DFT results

* (111)-oriented CoSi2 with a bare surface ending in the atomic planes Si, Co, Si, surface Si atom (bonded to 3 Co and Si, and to Br and Ti of the adsorbate; level with the adsorbate-free surface's top heavy atom) beside reacted TiBr4 (split into Br3Ti (on Co and Si) and Br (on Co and Si)), coverage 0.91 × 10¹⁴ cm⁻²: PBEsol ΔSCF on r2SCAN+rVV10 geometries (remark: its lab check passed, but had no case like this; other products may be lower) Si 2p3/2 core-level binding energy (CLBE, Fermi-level reference, aligned to one measured peak) 99.67 eV, ΔEB(Si 2p3/2) relative to the substrate line 0.10 eV
* fluorinated m-HfO2(001) with 7.6 bridging F/nm², Si atom (in F3Si; bonded to 3 F, and to O of the surface) of reacted SiF4 (split into F3Si (on Hf and O) and F (on Hf)), coverage 0.95 × 10¹⁴ cm⁻²: HSE06 ΔSCF on r2SCAN+rVV10 geometries (remark: its lab check passed, but had no case like this; one of several forms of this termination; the surface is metastable, as it has a lower form; other products may be lower) Si 2p3/2 core-level binding energy (CLBE, from the surface's pre-adsorption vacuum level, aligned to one measured peak) 110.45 eV
* β-Si3N4 (0001) facet functionalized with NH2 at 6.0/nm² and NH at 6.0/nm², Si atom (in I3Si; bonded to 3 I, and to N of the surface) of the adsorbed product of the step N-H* + SiI4 → N-SiI3* + HI, coverage 0.67 × 10¹⁴ cm⁻²: r2SCAN ΔSCF on r2SCAN+rVV10 geometries (remark: its lab check passed, but had no case like this; the product may have lower forms) Si 2p3/2 core-level binding energy (CLBE, from the surface's pre-adsorption vacuum level, aligned to one measured peak) 106.64 eV, ΔEB(Si 2p3/2) relative to the substrate line 1.97 eV, initial-state Si 2p3/2 chemical shift referenced to the substrate signal 2.39 eV, Si 2p3/2 XPS shift due to final-state effects, measured from the substrate's own peak -0.42 eV
* clean (100) facet of the cubic polymorph of TaN (distorted structure), Si atom (bonded to 2 H and N, and to N of the surface) of intact adsorbed trisilylamine, coverage 0.65 × 10¹⁴ cm⁻²: r2SCAN ΔSCF on r2SCAN+rVV10 geometries (remark: its lab check passed, but had no case like this; the thin slab distorts; the surface is metastable, as it has a lower form; the slab is probably too thin, so it may be 0.4 eV off; at best metastable, as a reacted form is lower; a bond of the surface opens) Si 2p3/2 core-level binding energy (CLBE, Fermi-level reference, aligned to one measured peak) 101.59 eV
* Si0.5Ge0.5(100), with OH on each dimer's Si and H on its Ge, on alternate sides of the row, Si atom (in Cl3Si; bonded to 3 Cl, and to O of the surface) of reacted SiHCl3 (split into Cl3HOSi (with OH from the slab, with no bond to the surface) and H (on Si)), coverage 0.82 per nm²: PBEsol ΔSCF on r2SCAN+rVV10 geometries (remark: its lab check passed, but had no case like this; one random arrangement of the alloy; other products may be lower) Si 2p3/2 core-level binding energy (CLBE, from the surface's pre-adsorption vacuum level, aligned to one measured peak) 107.94 eV, ΔEB(Si 2p3/2) relative to the substrate line 4.18 eV
* clean (100)-oriented TiN surface, Si atom (in C4H12NSi; bonded to 2 H and N, and to N of the surface) of the adsorbed product of the step SiH2(NEt2)2 → SiH2(NEt2)* + NEt2*, coverage 0.86 × 10¹⁴ cm⁻²: RPBE ΔSCF on r2SCAN+rVV10 geometries (remark: its lab check passed, but had no case like this; the program warned about the relaxation's electronic state; the product may have lower forms; the hole is probably overscreened in this small cell) Si 2p3/2 core-level binding energy (CLBE, Fermi-level reference, aligned to one measured peak) 101.92 eV
* pristine iridium (111) substrate, Si atom (bonded to 2 Cl, and to 3 Ir of the surface) of intact adsorbed SiCl2, coverage 0.98 × 10¹⁴ cm⁻²: RPBE ΔSCF on r2SCAN+rVV10 geometries (remark: its lab check passed, but had no case like this; at best metastable, as a reacted form is lower) Si 2p3/2 core-level binding energy (CLBE, Fermi-level reference, aligned to one measured peak) 100.44 eV
* pristine molybdenum (110) substrate, Si atom (bonded to 2 H and 2 N, and to 4 Mo of the surface) of intact adsorbed SiH2(NEt2)2, coverage 0.65 × 10¹⁴ cm⁻²: RPBE ΔSCF on r2SCAN+rVV10 geometries (remark: its lab check passed, but had no case like this; at best metastable, as a reacted form is lower) Si 2p3/2 core-level binding energy (CLBE, Fermi-level reference, aligned to one measured peak) 100.69 eV